Calculated properties

With binary-encounter-Bethe (BEB) theory on G0W0 levels//ωB97X-D3(BJ), we obtain for gaseous BrF4 (name: bromine tetrafluoride) (remark: not checked against measurements) a total electron-impact ionization cross section at 15 eV of 0.0973 Å², a total electron-impact ionization cross section at 20 eV of 1.21 Å², a total electron-impact ionization cross section at 30 eV of 3.76 Å², a total electron-impact ionization cross section at 50 eV of 6.57 Å², a total electron-impact ionization cross section at 70 eV of 7.77 Å² and a total electron-impact ionization cross section at 100 eV of 8.30 Å². Calculations on Ca on Al's site next to Mg on Al's site in alpha-Al2O3 [R-3c] (charge -1, spin 1/2, about C1 symmetry, nucleus: Mg with 6 O at 1.91 to 2.21 Å, part of the defect, 1.99 Å from the atom with the most spin) with PBEsol on HSE06 geometries (remark: the isotropic part lacks core polarization) yield a ²⁵Mg isotropic hyperfine coupling constant of 2.19 MHz and an axial component b of the ²⁵Mg hyperfine tensor (A_∥ = A_iso + 2b) of 0.17 MHz. With r²SCAN-D4//ωB97X-D3(BJ), we obtain for the gas-phase dissociative electron attachment e⁻ + Co(EtCp)F → CoF + EtCp⁻ (remark: not checked against measurements; a ground state's spin is unsure) a 0 K thermochemical threshold energy of 1.96 eV. With HISS, we obtain for O-vacancy defect near the interface between Al2O3 and Si(001) (2.3 Å into the amorphous Al2O3 from interface 2, the lower (001) face of Si against Al2O3, at a site bonded to 3 Al, Fermi level at the VBM of Si, against O2 molecules) (remark: one site in one model; includes a wider rearrangement of the stack; not checked against measurements) a ΔH_f (q = +1) of 5.10 eV. Calculations on the band of the bend of OH bonded to Si (the highest in wavenumber of 3 such; one mode per cell) at the reacting site after the step Hf-O-H* + ZnEt2 → Hf-O-ZnEt* + C2H6 (earlier: HfCl4 binds at O-H and loses Cl as HCl, then H2O replaces the grafted group's Cl with OH, releasing HCl (three times)) on (101) surface of α-cristobalite SiO2 with 4.9 Q³ silanols/nm² (1.6 nm² supercell) with DFT-PBEsol (remark: such values missed their lab check in r2SCAN+rVV10; another conformer than in r2SCAN+rVV10; the product may have lower forms) yield an ω_harm of 1055 cm^-1. With ωB97M-V/SMD//B3LYP-D4, we obtain for the second transition state in the aqueous oxidation of the Si-Si bond of SiF3-Si(GeH3)3 (a cluster model of SiGe) by HO2⁻ (3 further explicit waters, etchant at 1 mol/L, multistep oxidation; at this point: Si-O forms, Si-Si breaks, O-O breaks and H transfer) a Si-Si Wiberg bond order (bond to the leaving group) of 0.58, a central Si atomic charge (IAO) of 1.82 e and an IAO atomic charge on the departing Si atom of -0.08 e. With rev-vdW-DF2, we obtain for HI* on Ir(111) at an acac precoverage of 3.1 nm⁻² (1.61 nm² cell, acac: acetylacetonate) (remark: the layer has a lower arrangement that the search missed; the search may have missed a lower arrangement of the layer) an I-H bond length of the adsorbed species of 1.63 Å. Calculations on Br trapped at a vacancy of Co in CoAl [Pm-3m] (Br next to 8 Al and 6 Co, including the vacancy's formation, Br taken from HBr with release of H2, removed Co referred to the pure element) with RPBE on rescaled r²SCAN geometries (remark: not checked against measurements; run without spin, though r2SCAN would give the crystal moments) yield a solution energy E_sol excluding zero-point energy of 6.13 eV and a ZPE-corrected solution energy (ZPE from r2SCAN) of 6.14 eV. Calculations on H3PO4-assisted hydrolysis of the Si–O bond in the SiO2 cluster model SiF3-OSi(OH)F2 in aqueous solution (explicit solvation by 3 further H2O, 1 mol dm⁻³ etchant, by an associative mechanism) with ωB97M-V/C-PCM//B3LYP-D4 (remark: this method missed its lab check; no saddle was found, so a constrained structure stands in for it) yield a Gibbs free energy change at 25 °C from the separated reactants to transition state 1 (Si-O bond-forming step) of 19.5 kJ/mol. Calculations on Rh dissolved in trigonal tantalum hemicarbide (Ta2C) [P-3m1] (element-rich limits at μ_i = μ_i(pure element) or where a vacancy formation energy reaches zero, other compounds neglected) with optB86b-vdW on r²SCAN geometries (remark: not checked against measurements) yield a Q_int (equilibrium, Ta-rich, from the most stable site) of 6.49 eV and a Q_int (equilibrium, C-rich, from the most stable site) of 7.49 eV. Calculations on a vacancy–gallium defect pair (v_O–Ga_Zr) in monoclinic zirconium dioxide (charge +2, spin 1/2, on the O site with 3 Zr at a mean 2.09 Å, about C1 symmetry, nucleus: Ga with 5 O at 1.92 to 2.03 Å, part of the defect, 1.97 Å from the atom with the most spin) with PBEsol on HSE06 geometries (remark: the isotropic part lacks core polarization) yield a gallium-69 contact hyperfine constant of -73.1 MHz and an axial hyperfine coupling constant b of ⁶⁹Ga (with A∥ = a + 2b) of 0.38 MHz. With optB88-vdW//rev-vdW-DF2, we obtain for the reaction MoCp(CO)2(NO)* → MoCp(CO)2* + NO* on Mo(321) precovered with 10.8 NH per nm² (1.67 nm² surface supercell) (remark: the same calculation in rev-vdW-DF2 missed its lab check on clean surfaces' barriers; the barrier may be far too high, as the path may not begin at the reactant's lowest pose; only an estimate, as no saddle converged; it binds differently on the clean surface; the clean surface's value is doubtful) a transition-state destabilization relative to the clean surface, both energies referenced to the gas (positive = less stable) of 4.88 eV.